hydroxylated α-cristobalite SiO₂(101) (single silanols, 4.9 OH/nm²), C atom (in C2H6GaO; bonded to 3 H and C) of the adsorbed product of the step O-GaEt2* + H2O → O-GaEt(OH)* + C2H6 (earlier: GaEt3 binds at O-H and loses Et as C2H6), surface coverage 0.61 nm⁻² by r²SCAN on r²SCAN+rVV10 geometries (remark: the product may have lower forms) -> ground-state QTAIM charge of C 0.08 e, q_Bader(C) with the core hole (hole charge included) -1.08 e, Bader electrons gained by the adsorbate upon core-hole creation (overestimates the charge transfer) 0.09
thermal ALD cycle WBr₅ → purge → SiH₄ → purge for WSi₂ on Si-terminated WSi₂(112) of the tetragonal phase, doses: 10 Pa for 2 s then 100 Pa for 10 s, with 5 s purges by a mean-field microkinetic model on optB88-vdW//rev-vdW-DF2 (worse than guessing on published processes) (remark: this model missed its lab check; growth from the precursor alone may be false; some by-products' volatility is assumed; saturation is unsure, as dense layers rebuild the surface; a dose's limit may be the assumed depth at some temperatures) -> lowest deposition temperature within the ALD window, scanned from 50 to 400 °C 300 °C, upper temperature limit of the ALD window (scanned from 50 to 400 °C) 375 °C
(O₂)_i in amorphous In–Ga–Zn–O (In:Ga:Zn = 3:2:1), void-adjacent site, q = 0 geometry: triplet O₂, no metal bond on one O, d(O–In) = 2.39 Å for the other, EF = E_CBM, referenced to gas-phase O₂ by DFT (r2SCAN) (remark: a learned potential made the glass; not checked against measurements, and a related check on crystals missed; without dispersion; one site in one model) -> energy of formation for charge state 0 1.06 eV, energy of formation for charge state -1 0.48 eV, energy of formation for charge state -2 0.05 eV
fluorinated monoclinic HfO2(-111), with 18.3 F per nm², surface O atom (bonded to 3 Hf; 3.2 Å below the adsorbate-free surface's top heavy atom) beside intact adsorbed SiMe2(NMe2)2, coverage 0.76 per nm² by r²SCAN+rVV10 (remark: the surface is metastable, as it has a lower form; a bond of the surface opens) -> shortest O–Hf bond 2.02 Å, largest bond length d(O–Hf) 2.11 Å
clean ruthenium (0001) surface, reaction HfCl4 → HfCl3* + Cl* at a full inhibitor layer of (dimethylamino)trimethylsilane (bound by SiMe3(NMe2) → SiC5H14N* + ½ H2; 1.9 per nm²), less one molecule per cell,, supercell area 1.57 nm², p_gas = 10 Pa by transition-state theory on r²SCAN+rVV10 (remark: not checked against measurements; with estimated vibrations) -> Arrhenius activation energy for reaction from the adsorbed state (250 °C) 0.71 eV, log10 of the forward prefactor in s⁻¹ at 250 °C, with the adsorbed state as the initial state 13.1, log k (base 10, k in s⁻¹) for the surface reaction from the adsorbed state at 250 °C 6.3, log10(k_−1/s⁻¹) for the reverse step at 250 °C 8.4, base-10 logarithm of the per-site forward rate in s⁻¹ at 250 °C, assuming no reverse reaction 4.1
gas-phase dissociation WF5(NHMe)⁻ → WF4(NHMe)⁻ + F by ωB97M-V//ωB97X-D3(BJ) (remark: not checked against measurements) -> energy of dissociation at 0 K 5.48 eV
Cu (Fm-3m), Mg on Cu's site at the 1/2⟨110⟩ 60° dislocation, Burgers vector 1/2⟨110⟩, line along ⟨110⟩, glide plane (111), one defect per 7.6 Å of line by RPBE on PBEsol geometries (remark: the same calculation in r2SCAN missed its lab check) -> Eb to the dislocation, positive if attractive 0.26 eV
amorphous indium-zinc oxide (1:1 In:Zn), O atom (bonded to 4 Zn; 3.76 Å from the defect) at interstitial H (charge -1; as a hydroxyl; nearest metals Zn at 2.5 Å, In at 2.6 Å, In at 2.7 Å, Zn at 2.8 Å and In at 2.8 Å) by HSE06 on r²SCAN geometries (remark: such values missed their lab check; a learned potential made the glass; it may ionize in a larger cell; metals trap two of the electrons, and in HSE06 such forms are almost never as stable as charge +1; includes a lasting rearrangement of the glass) -> ¹⁷O QCC (C_Q) -0.78 MHz
wurtzite AlN (P63mc), B on Al's site next to a vacancy of Al, charge -2, spin 1/2, about C1 symmetry, nucleus: N with 1 B at 1.68 Å and 3 Al at 1.92 to 1.94 Å, 2.5 Å from the atom with the most spin by PBEsol on HSE06 geometries -> ¹⁴N isotropic hyperfine coupling constant 13.7 MHz, nitrogen-14 anisotropic hyperfine parameter (A∥ − a)/2 4.14 MHz, ¹⁴N quadrupole coupling constant e²qQ/h 1.43 MHz, Voronoi atomic spin population ρ 0.080 electrons
amorphous In-Ga-Zn oxide (In:Ga:Zn = 2:1:1), In atom (neighbours O at 2.10, 2.11, 2.12, 2.18 and 2.19 Å; nearest metal In at 3.07 Å; 4.87 Å from the defect) at an O vacancy (charge +1; the missing O was bonded to 2 In and 2 Zn; nearest metals In at 2.1 Å, Zn at 2.2 Å, In at 2.3 Å, Zn at 2.5 Å and Zn at 3.5 Å) by LAK on r²SCAN geometries (remark: not checked against measurements; a learned potential made the glass; it may ionize in a larger cell; the isotropic part lacks core polarization; this form is never the stable one in HSE06) -> ¹¹⁵In hyperfine tensor average (Axx + Ayy + Azz)/3 60.6 MHz, principal ¹¹⁵In hyperfine coupling constant of least magnitude 59.0 MHz, principal ¹¹⁵In hyperfine coupling constant of intermediate magnitude 59.1 MHz, ¹¹⁵In A-tensor principal value (largest by absolute value) 63.7 MHz
an antiparallel bilayer of HfSe2 sliding from AbC AcB to AbC BaC stacking, sites lettered from the bottom, anions in capitals by DFT-LDA (remark: not checked against measurements) -> a (constrained to the monolayer lattice constant aML) 3.674 Å, change in the electrostatic potential discontinuity, top-side minus bottom-side vacuum -221.7 mV, magnitude of ΔP_2D/2 on switching (out-of-plane dipole per unit area) 0.981 pC/m, barrier height along the sliding path 12.25 meV per unit cell, area-normalized sliding barrier 1.048 meV/Å², maximum lateral force per unit area during interlayer sliding 251 MPa
c-Si, substitutional lithium atom, defect conc. 1E20/cm3, q = -1, 2 unpaired e⁻, excl. free-carrier scattering by r²SCAN + T-matrix and Boltzmann transport (remark: this method missed its lab check on dopants that give free carriers; leaves out scattering by the defect's spin or reorientation; rough, as its electronic state depends on the k-points; rough, as an atom is too loosely held to be harmonic) -> mode-averaged phonon-defect scattering rate at ν = 1 THz 9.8 ns⁻¹, mode-averaged phonon-defect scattering rate at ν = 1.5 THz 22 ns⁻¹, mode-averaged phonon-defect scattering rate at ν = 2 THz 39 ns⁻¹, mode-averaged phonon-defect scattering rate at ν = 3 THz 290 ns⁻¹, mode-averaged phonon-defect scattering rate at ν = 4 THz 150 ns⁻¹, mode-averaged phonon-defect scattering rate at ν = 6 THz 150 ns⁻¹
Ge–Si bond cleavage in Ge(SiH₃)(OH)₂-SiH₃ (SiGe cluster model) by HO₂⁻ in aqueous solution with the anion's O–O bond left intact, microsolvated by 3 extra waters, 1 mol/L etchant, associative route by ωB97M-V/C-PCM//B3LYP-D4 (remark: this method missed its lab check; no saddle was found, so a constrained structure stands in for it) -> ΔG of TS1 for Ge-O bond formation at 25 °C with respect to the separate reactants 25.3 kJ mol⁻¹
the reaction OH* → H* + O* on Si-terminated NiSi2(111) by harmonic transition-state theory on rev-vdW-DF2 (remark: this method missed its lab check on barriers) -> base-10 logarithm of the forward reaction rate constant in s⁻¹ at 200 °C -2.0, base-10 logarithm of the forward reaction rate constant in s⁻¹ at 300 °C 0.5, base-10 logarithm of the forward reaction rate constant in s⁻¹ at 400 °C 2.3, log10 of the site-normalized backward rate constant in s⁻¹ at unit coverages, 300 °C 6.9
heavily Al-doped 4H-SiC (P6_3mc) with 6.25% substitution on the Si sublattice (3.0×10²¹ cm⁻³), periodic supercell, dopant charge state q = 0, h site next to 4 C, undoped r2SCAN cell parameters, site point group 3m, SOC not included by LAK on r²SCAN geometries (remark: the same calculation in HSE06 missed its lab check; another form is close in energy, and other methods may prefer it) -> optical mass for E ∥ c in the rigid-band model of the undoped crystal at matched hole density 1.07 m_e, optical (conductivity) effective mass of holes normal to the c axis (undoped host, RBA, same carrier density) 1.15 m_e
symmetric cleavage of gas-phase CF₂ClCF₂Cl to give CF₂Cl + CF₂Cl, parent molecule: 1,2-dichlorotetrafluoroethane by B2GP-PLYP-D3(BJ)//ωB97X-D3(BJ) (remark: not checked against measurements) -> dissociation energy at 0 K 3.66 eV